DFT results

ωB97X-D3(BJ) gives gaseous Pt(OAc)2⁻ (doublet, anion of: bis(acetato)platinum) a Hirshfeld charge on the Pt atom of 0.14 e, a Hirshfeld charge on each acetato ligand of -0.57 e, a Hirshfeld spin population on the Pt atom of 0.88 and a Hirshfeld spin population on each acetato ligand of 0.06.